According to DFT-r2SCAN, H-doped Σ13 (431)[-111] symmetric tilt grain boundary in bcc Mo (preferred segregation site, areal solute density 1/1.01 nm⁻²) has a minimum H-Mo distance from the solute of 2.03 Å, a q_Bader of the H solute of -0.46 e and a Voronoi volume of the H solute of 10.6 Å3.